Within RPBE on r²SCAN+rVV10 geometries, a (0001) slab of AlN in the wurtzite structure between the SrO faces of shorted SrNbO3(001) electrodes (8-cation-layer film, SrNbO3 (cubic perovskite) strained to the film lattice, abrupt monodomain model) (remark: the same calculation in r2SCAN+rVV10 missed its lab check; the electrode is strained by up to 5.7%; an electrode reconstructed; sensitive to spin; includes any change in the interface's bonding) is found to have an n-type Schottky barrier for P away from the electrode relative to P toward it of 2.88 eV. Within r²SCAN+rVV10, a metal–ferroelectric–metal stack (P4mm KNbO3 (001) film, CoAl (001) electrodes with Co termination, short-circuited) (monodomain ferroelectric of 17 cation planes with KO terminations, CsCl-type CoAl epitaxially strained to it, atomically sharp interfaces) (remark: this method missed its lab check; sensitive to spin; carriers spilled into the film in r2SCAN+rVV10, so barriers and fields reflect a pinned band edge, not the interface; includes any change in the interface's bonding) is found to have an n-type Schottky barrier for P away from the electrode relative to P toward it of 0.77 eV, a switching-induced shift of the electron injection barrier, extrapolated to a thick film (P away from minus toward the electrode) of 1.10 eV and an effective screening length λ_eff of 0.129 Å. a ferroelectric Pca2_1 Hf0.5Zr0.5O2(111) film sandwiched between Ru(0001) electrodes under short-circuit conditions (6 cation planes thick, ordered alloy, hcp Ru strained to fit the film, abrupt single-domain model, polarization counted from cubic fluorite, with W in place of all the outermost cations and 1 O added for each outermost cation at its top interface, at the bottom electrode) was studied in PBEsol with a finer k-mesh on r²SCAN+rVV10 geometries (remark: the same calculation in r2SCAN+rVV10 missed its lab check; includes any change in the interface's bonding), where its n-type Schottky barrier for P away from the electrode relative to P toward it equals -0.19 eV. Within PBEsol with a finer k-mesh on r²SCAN+rVV10 geometries, a ferroelectric Pca2_1 Hf0.5Zr0.5O2(001) film sandwiched between Mo(110) electrodes under short-circuit conditions (8 cation planes thick, ordered alloy, bcc Mo strained to fit the film, abrupt single-domain model, polarization counted from cubic fluorite, with Ta in place of all the outermost cations and 1/2 O added for each outermost cation at its top interface, at the top electrode) (remark: the same calculation in r2SCAN+rVV10 missed its lab check; includes any change in the interface's bonding) is found to have an n-type Schottky barrier for P away from the electrode relative to P toward it of 0.70 eV. a shorted metal-ferroelectric-metal structure of Pca2_1 HfO2(001) with O-terminated RuO2(100) as top and bottom electrodes (8 cation planes thick, rutile RuO2 strained to fit the film, abrupt single-domain model, polarization counted from cubic fluorite) was studied in RPBE on r²SCAN+rVV10 geometries (remark: the same calculation in r2SCAN+rVV10 missed its lab check; an electrode reconstructed; sensitive to spin; includes any change in the interface's bonding), where its n-type Schottky barrier for P away from the electrode relative to P toward it equals 1.57 eV. Within PBEsol on r²SCAN+rVV10 geometries, a short-circuited SrRuO3/PbTiO3/SrRuO3 (001) capacitor with a tetragonal P4mm film and SrO-terminated electrodes (17 cation planes thick, ending in TiO2, cubic perovskite SrRuO3 strained to fit the film, abrupt single-domain model, with Sn in place of all the outermost cations at its top interface, at the bottom electrode) (remark: the same calculation in r2SCAN+rVV10 missed its lab check; sensitive to spin; a band edge is near the Fermi level in r2SCAN+rVV10, so carriers may spill into the film; carriers spilled into the film in r2SCAN+rVV10, so barriers and fields reflect a pinned band edge, not the interface; includes any change in the interface's bonding) is found to have an n-type Schottky barrier for P away from the electrode relative to P toward it of 1.23 eV. a shorted metal-ferroelectric-metal structure of Pca2_1 Hf0.5Zr0.5O2(001) with V-terminated VN(111) as top and bottom electrodes (cation-ordered monodomain film of 8 cation layers, rocksalt VN electrodes strained to the film lattice, sharp interfaces, P relative to cubic fluorite) was studied in spin-polarized r²SCAN+rVV10 on geometries relaxed without spin (remark: the same calculation in r2SCAN+rVV10 missed its lab check; includes any change in the interface's bonding), where its n-type Schottky barrier for P away from the electrode relative to P toward it equals -0.34 eV. Within LDA on r²SCAN+rVV10 geometries, a tetragonal PbTiO3(001) thin film (space group P4mm) with rhodium (001) top and bottom electrodes shorted together (17 cation planes thick, ending in TiO2, fcc Rh strained to fit the film, abrupt single-domain model) (remark: the same calculation in r2SCAN+rVV10 missed its lab check; carriers spilled into the film in r2SCAN+rVV10, so barriers and fields reflect a pinned band edge, not the interface; includes any change in the interface's bonding) is found to have an n-type Schottky barrier for P away from the electrode relative to P toward it of 0.79 eV. Within LDA on r²SCAN+rVV10 geometries, (0001)-oriented wurtzite GaN between short-circuited (110)-oriented RhAl electrodes (film thickness 8 cation planes, CsCl-structured RhAl strained in-plane to match the film, atomically sharp interfaces, single-domain state) (remark: the same calculation in r2SCAN+rVV10 missed its lab check; the electrode is strained by up to 7.4%; includes any change in the interface's bonding) is found to have an n-type Schottky barrier for P away from the electrode relative to P toward it of -0.67 eV. Within PBEsol with a finer k-mesh on r²SCAN+rVV10 geometries, a short-circuited SrNbO3/PbZr0.5Ti0.5O3/SrNbO3 (001) capacitor with a tetragonal P4mm film and NbO2-terminated electrodes (17 cation planes thick, ending in PbO, ordered alloy, cubic perovskite SrNbO3 strained to fit the film, abrupt single-domain model) (remark: the same calculation in r2SCAN+rVV10 missed its lab check; sensitive to spin; carriers spilled into the film in r2SCAN+rVV10, so barriers and fields reflect a pinned band edge, not the interface; includes any change in the interface's bonding) is found to have an n-type Schottky barrier for P away from the electrode relative to P toward it of 0.49 eV. Within PBEsol on r²SCAN+rVV10 geometries, a wurtzite Al0.67Sc0.33N(0001) capacitor with short-circuited Al(111) electrodes (single-domain film of 12 cation layers, minority cations ordered in zigzag chains, sharp interfaces, fcc Al electrodes strained to the film lattice) (remark: the same calculation in r2SCAN+rVV10 missed its lab check; an electrode reconstructed; includes any change in the interface's bonding) is found to have an n-type Schottky barrier for P away from the electrode relative to P toward it of -0.17 eV. a shorted MIM structure with NbN(001) plates and a (001)-oriented Pca2_1 Hf0.5Zr0.5O2 insulator (cation-ordered monodomain film of 8 cation layers, rocksalt NbN electrodes strained to the film lattice, sharp interfaces, P relative to cubic fluorite) was studied in r²SCAN+rVV10 (remark: this method missed its lab check; the electrode is strained by up to 6.6%; includes any change in the interface's bonding), where its n-type Schottky barrier for P away from the electrode relative to P toward it equals 0.81 eV, its switching-induced shift of the electron injection barrier, extrapolated to a thick film (P away from minus toward the electrode) equals 1.09 eV and its effective screening length λ_eff equals 0.088 Å. a shorted capacitor of polar (Pca21) Hf0.5Zr0.5O2 (111) between N-ended MoN(0001) electrodes (6 cation planes thick, ordered alloy, NiAs-type MoN strained to fit the film, abrupt single-domain model, polarization counted from cubic fluorite) was studied in LDA on r²SCAN+rVV10 geometries (remark: the same calculation in r2SCAN+rVV10 missed its lab check; the electrode is strained by up to 5.4%; an electrode reconstructed; includes any change in the interface's bonding), where its n-type Schottky barrier for P away from the electrode relative to P toward it equals 0.21 eV. Within PBEsol with a finer k-mesh on r²SCAN+rVV10 geometries, a tetragonal PbTiO3(001) thin film (space group P4mm) with silver (001) top and bottom electrodes shorted together (17 cation planes thick, ending in TiO2, fcc Ag strained to fit the film, abrupt single-domain model) (remark: the same calculation in r2SCAN+rVV10 missed its lab check; the electrode is strained by up to 5.0%; carriers spilled into the film in r2SCAN+rVV10, so barriers and fields reflect a pinned band edge, not the interface; includes any change in the interface's bonding) is found to have an n-type Schottky barrier for P away from the electrode relative to P toward it of 1.14 eV. a short-circuited SrMoO3/BaTiO3/SrMoO3 (001) capacitor with a tetragonal P4mm film and MoO2-terminated electrodes (monodomain ferroelectric of 17 cation planes with BaO terminations, cubic-perovskite-type SrMoO3 epitaxially strained to it, atomically sharp interfaces) was studied in spin-polarized r²SCAN+rVV10 on geometries relaxed without spin (remark: the same calculation in r2SCAN+rVV10 missed its lab check; carriers spilled into the film in r2SCAN+rVV10, so barriers and fields reflect a pinned band edge, not the interface; includes any change in the interface's bonding), where its n-type Schottky barrier for P away from the electrode relative to P toward it equals 0.43 eV. a metal–ferroelectric–metal stack (P4mm KNbO3 (001) film, RuAl (001) electrodes with Ru termination, short-circuited) (monodomain ferroelectric of 17 cation planes with NbO2 terminations, CsCl-type RuAl epitaxially strained to it, atomically sharp interfaces) was studied in spin-polarized r²SCAN+rVV10 on geometries relaxed without spin (remark: the same calculation in r2SCAN+rVV10 missed its lab check; the electrode is strained by up to 5.8%; sensitive to the k-mesh; carriers spilled into the film in r2SCAN+rVV10, so barriers and fields reflect a pinned band edge, not the interface; includes any change in the interface's bonding), where its n-type Schottky barrier for P away from the electrode relative to P toward it equals 0.88 eV.